PBEsol run on LaInS2 (lanthanum indium sulfide) (space group R-3m), (0001) in-plane biaxial strain of +3% finished: average electron effective mass = 0.89 m0